When VNbO4(010) surface in Pbcn (d_slab = 11.5 Å) is calculated with WC, the work function is 4.41 eV.
We ran r2SCAN on HfTi3Cr3N7 in I4mm (remark: not the ground state) and found that its lattice constant a is 3.023 Å and its lattice constant c is 29.64 Å.